First-principles data

a-In2O3, O atom (neighbours In at 2.13 Å (which has 6 O), In at 2.15 Å (6 O), In at 2.21 Å (6 O), In at 2.46 Å (6 O)), pristine, quenched model 7, 1 eV broadening, energies calibrated against the measured ZnO peak by LAK with a full core hole on r²SCAN geometries (remark: such values missed their lab check; a learned potential made the glass) → O K-edge absorption threshold (taken at a cross-section of 0.25 Mb) 531.66 eV, O K-edge XAS intensity-weighted average energy (IWAE, 528–548 eV) 538.15 eV, energy of the 1st of 3 peaks in the oxygen K-edge X-ray absorption spectrum 533.4 eV, O K-edge absorption peak energy (2nd of 3 peaks) 538.6 eV, photon energy at the 3rd of 3 O K-edge absorption maxima 543.9 eV
a-In–Ga–Zn–O with cation ratio In:Ga:Zn = 2:3:1, O atom (bonded to 2 Ga; 3.45 Å from the defect) at an O vacancy with one H 3.9 Å away (charge -1; as H on metal; the missing O was bonded to 1 In, 2 Ga and 1 Zn; the metals nearest to the vacant site are Zn at 1.5 Å, Ga at 1.8 Å, Ga at 2.1 Å, Zn at 2.6 Å and In at 3.6 Å) by LAK on r²SCAN geometries (remark: such values missed their lab check; a learned potential made the glass; metals trap two of the electrons, and in HSE06 such forms are almost never as stable as charge +1) → ¹⁷O quadrupole coupling C_Q (eQV_zz/h) -4.76 MHz
zinc-blende GaAs (space group F-43m, No. 216), C-vacancy pair (CAs–VAs), charge -1, spin 1/2, about C1 symmetry, nucleus: As with 4 Ga at 2.44 to 2.49 Å, 2.49 Å from the atom with the most spin by hybrid DFT (HSE06) (remark: this charge is never the stable one; the isotropic part lacks core polarization; in a test radical the isotropic part was over 25% off the all-electron value) → ⁷⁵As hyperfine principal component A1 (ordered by increasing magnitude) 102 MHz, intermediate-magnitude principal value of the ⁷⁵As hyperfine tensor 107 MHz, arsenic-75 hyperfine tensor eigenvalue with the largest absolute value 153 MHz
bare tetragonal SrTiO3(001), SrO-ended, ordered monolayer of the alcohol C10H5F17O (R-OH → RO* + H*, R = 1H,1H,2H,2H-perfluorodecyl, H* on a surface anion), 3.3 molecules per nm², 1 per cell by rev-vdW-DF2 (remark: this kind of calculation missed its lab check; such changes were mostly too negative) → work function shift ΔΦ on coating (vacuum-level step, excluding band bending) 2.32 eV
wurtzite ZnO (space group P63mc), Mn on Zn's site, charge 0, spin 5/2, about C3v symmetry, nucleus: Mn with 4 O at 2.03 to 2.04 Å, part of the defect and with the most spin by PBEsol on HSE06 geometries → ∫(ρ↑ − ρ↓) dV over the atom's Voronoi cell 4.451 electrons
cubic Sc2O3, Zr-vacancy pair (ZrSc–VSc), charge -2, on the Sc site with 6 O at 2.12 Å and the Sc site with 6 O at 2.08 to 2.16 Å, atom: O with 3 Sc at 1.97 to 2.08 Å, 2.4 Å from the defect by HSE06 ΔSCF on r²SCAN geometries (remark: such values missed their lab check) → O 1s XPS chemical shift relative to the defect-free host -1.28 eV
gaseous SFBr, name: bromofluorosulfur by binary-encounter-Bethe (BEB) theory on G0W0 levels//ωB97X-D3(BJ) (remark: this method missed its lab check) → σ_max (total electron-impact ionization) 8.48 Å²
pristine (001) facet of C54-type TiSi2, C atom (bonded to O and Mo, and to 2 Si and Ti of the surface; one of 2 alike) of intact adsorbed Mo(CO)6, adsorbate coverage of 0.64 per nm² by r²SCAN ΔSCF on r²SCAN+rVV10 geometries (remark: its lab check passed, but had no case like this; the thin slab distorts; the surface is metastable, as it has a lower form; at best metastable, as a reacted form is lower) → C 1s BE (vs. EF, one-point calibration to experiment) 284.16 eV
hexagonal vanadium aluminum carbide (V2AlC) (space group P63/mmc, No. 194), Nb hopping between interstitial positions by PBEsol on r²SCAN geometries (remark: not checked against measurements) → in-plane migration barrier, (001) plane 1.35 eV, upper-bound activation energy for migration in three dimensions 4.76 eV, highest saddle-point energy along the Nb diffusion path relative to bulk Nb 5.64 eV
the reaction SiH3CH3* → CH3* + SiH3* on Ru/Si-terminated CsCl-type RuSi(110) precovered with 2.1 tmm per nm², 0.97 nm² cell, tmm: trimethylenemethane by rev-vdW-DF2 (remark: this method missed its lab check on clean surfaces' barriers; it may split as it lands; the surface itself rearranges) → reaction barrier measured from the adsorbed reactant 2.08 eV
Mo((CH3)3CN)2Cl2 adsorbed on Mo(110) precovered with 9.1 NH per nm², supercell area of 1.75 nm² by RPBE//rev-vdW-DF2 (remark: the same calculation in rev-vdW-DF2 missed its lab check on clean surfaces; the layer rearranges into a higher form than its reference, and a lower one may exist; the layer has a lower arrangement that the search missed) → adsorption energy ΔE_ads (exothermic negative) 0.50 eV
a single Sn adatom at a B step (with a triangular microfacet) of Pt(111) by RPBE (remark: the same calculation in r2SCAN+rVV10 missed its lab check on barriers; the program warned about an electronic state) → activation energy for adatom hopping along the foot of the step 0.303 eV, step-down diffusion barrier via the hopping mechanism, relative to the upper-edge site 0.398 eV, Ehrlich–Schwoebel barrier for hopping (step-descent saddle energy minus terrace saddle energy) 0.311 eV, step-descent barrier by exchange, from the upper step edge 0.706 eV, EES (exchange), descent saddle relative to terrace saddle 0.619 eV